Computed values

Ti3AlC(001)/amorphous HfO2/Ti3AlC(001), added O atom (bonded to 1 Al at 1.84 Å and 4 Ti at 2.03 to 2.08 Å; 4.0 Å into the electrode from the electrode's outer plane) at interstitial O (4.0 Å into the electrode from the electrode's outer plane) in a stack; r²SCAN (remark: one small model of the interface; the stack's own moments are left out); Bader charge on O in the ground state: -1.62 e
baddeleyite-type hafnium oxide, Nb-vacancy pair (NbHf–VHf), charge -3, atom: O with 2 Hf at 1.93 to 2.00 Å, 2.1 Å from the defect; r²SCAN; ground-state Bader charge of O: -1.20 e; Bader charge difference Δq of O (defective minus pristine crystal): 0.09 e
clean W(110), O atom (in C4O4W; bonded to C, and to 2 W of the surface) of the adsorbed product of the step W(CO)5* → W(CO)4* + CO* (earlier: W(CO)6 dissociates at its bond to CO), adsorbate coverage of 0.88 per nm²; r²SCAN on r²SCAN+rVV10 geometries (remark: the product may have lower forms); Bader charge on O in the ground state: -1.10 e; final-state partial charge on O from Bader analysis, including the charge of the core hole: -0.74 e; ΔN_Bader of the adsorbate (core-hole state minus ground state, overestimates charge transfer): 0.84
In0.5Ga0.5As(110) (clean surface), O atom (bonded to Ru, and to Ga and In of the surface) of intact adsorbed RuO4, adsorbate coverage of 0.69 per nm²; r²SCAN on r²SCAN+rVV10 geometries (remark: the alloy is an ordered stand-in; a bond of the surface opens; less sure, as electrons probably drifted into a level that the hole pulls down); final-state partial charge on O from Bader analysis, including the charge of the core hole: -0.72 e; ΔN_Bader of the adsorbate (core-hole state minus ground state, overestimates charge transfer): 0.56